| Crystal | Symmetry | Case | Functional | Remark | ⁹¹Zr quadrupole coupling constant CQ [MHz] |
|---|---|---|---|---|---|
| ordered Hf0.5Zr0.5O2 | Pc | Ta at the Hf position next to the O vacancy (TaHf–VO), polar orthorhombic phase, Hf and Zr in alternate (001) planes, charge 0, spin 1/2, on the O site with 2 Hf and 2 Zr at a mean 2.19 Å, about C1 symmetry, nucleus: Zr with 6 O at 2.07 to 2.36 Å, 3.27 Å from the atom with the most spin | r2SCAN on HSE06 geometries | not checked against measurements | -19.6 |
| monoclinic zirconium dioxide | - | Mg at the Zr position next to Ta at the Zr position (MgZr–TaZr), charge -2, spin 1/2, about C1 symmetry, nucleus: Zr with 7 O at 1.98 to 2.37 Å, 3.87 Å from the atom with the most spin | PBEsol on HSE06 geometries | not checked against measurements | -31.9 |